compound & symmetry & theory & result \\
\hline
TiNiZnIn & F-43m & r2SCAN & average Bader charge of Ti 1.25 e; average Bader charge of Ni -0.87 e; average Bader charge of Zn -0.37 e; average Bader charge of In -0.01 e \\
Nb2Fe6B & I4/mmm & r2SCAN & average Bader charge of Nb 1.01 e; average Bader charge of Fe -0.21 e; average Bader charge of B -0.78 e \\
Fe5Ni2 & I4/mmm & r2SCAN & average Bader charge of Fe 0.10 e; average Bader charge of Ni -0.24 e \\
ZrMn6GaGe5 & P-6m2 & r2SCAN & average Bader charge of Zr 1.55 e; average Bader charge of Mn 0.23 e; average Bader charge of Ga -0.53 e; average Bader charge of Ge -0.48 e \\
Ti6C3O2N & C2/m & r2SCAN & average Bader charge of Ti 1.78 e; average Bader charge of C -1.98 e; average Bader charge of O -1.45 e; average Bader charge of N -1.82 e \\
LiTl2PaTe4 & P2/m & r²SCAN+rVV10 & average Bader charge of Li 0.90 e; average Bader charge of Tl 0.47 e; average Bader charge of Pa 1.87 e; average Bader charge of Te -0.93 e \\
LaBi2O4Te & P4/mmm & r2SCAN & average Bader charge of La 2.18 e; average Bader charge of Bi 1.78 e; average Bader charge of O -1.30 e; average Bader charge of Te -0.56 e \\
K2MoO2(PO4) & Fmm2 & r²SCAN+U & average Bader charge of K 0.87 e; average Bader charge of Mo 2.58 e; average Bader charge of P 3.87 e; average Bader charge of O -1.37 e \\
Hf5P2Te4 & R-3m & r²SCAN+rVV10 & average Bader charge of Hf 1.62 e; average Bader charge of P -1.95 e; average Bader charge of Te -1.05 e \\
Ba2Pd6ZnP & R-3m & r2SCAN & average Bader charge of Ba 1.33 e; average Bader charge of Pd -0.45 e; average Bader charge of Zn 0.21 e; average Bader charge of P -0.18 e \\
CaCoNiB2 & I-4m2 & r2SCAN & average Bader charge of Ca 1.40 e; average Bader charge of Co -0.11 e; average Bader charge of Ni -0.18 e; average Bader charge of B -0.55 e \\
Hf5Mn4Pt & P4/mmm & r2SCAN & average Bader charge of Hf 1.17 e; average Bader charge of Mn -1.03 e; average Bader charge of Pt -1.75 e \\
BaPd2Si4 & I4/mmm & r2SCAN & average Bader charge of Ba 1.36 e; average Bader charge of Pd -0.96 e; average Bader charge of Si 0.14 e \\
Hf2Zn & I4/mcm & r2SCAN & average Bader charge of Hf 0.66 e; average Bader charge of Zn -1.21 e \\
La3Y2Ir2 & C2/m & r2SCAN & average Bader charge of La 0.92 e; average Bader charge of Y 1.16 e; average Bader charge of Ir -2.53 e \\
Pb5Sn3Br16 & Cm & r²SCAN+rVV10 & average Bader charge of Pb 1.20 e; average Bader charge of Sn 1.19 e; average Bader charge of Br -0.60 e \\
CeZn3 & Cmcm & r2SCAN & average Bader charge of Ce 1.32 e; average Bader charge of Zn -0.44 e \\
Y2Zn3 & Immm & r2SCAN & average Bader charge of Y 1.50 e; average Bader charge of Zn -1.00 e \\
Ni2CoMn3(PO4)6 & P1 & r²SCAN+U & average Bader charge of Ni 1.46 e; average Bader charge of Co 1.90 e; average Bader charge of Mn 2.09 e; average Bader charge of P 3.90 e; average Bader charge of O -1.44 e \\
TiNbPdAl & P4mm & r2SCAN & average Bader charge of Ti 0.99 e; average Bader charge of Nb -0.32 e; average Bader charge of Pd -1.57 e; average Bader charge of Al 0.90 e \\
CaGaAs & Pnma & r2SCAN & average Bader charge of Ca 1.44 e; average Bader charge of Ga 0.06 e; average Bader charge of As -1.50 e \\
Ba3Zn5In2O11 & F-43m & r2SCAN & average Bader charge of Ba 1.56 e; average Bader charge of Zn 1.24 e; average Bader charge of In 1.92 e; average Bader charge of O -1.34 e \\
K2LiTa6O12(PO4)3 & P1 & r2SCAN & average Bader charge of K 0.93 e; average Bader charge of Li 0.92 e; average Bader charge of Ta 3.09 e; average Bader charge of P 3.90 e; average Bader charge of O -1.38 e \\
CsLa2CuS4 & Cmcm & r²SCAN+rVV10 & average Bader charge of Cs 0.79 e; average Bader charge of La 1.89 e; average Bader charge of Cu 0.46 e; average Bader charge of S -1.26 e \\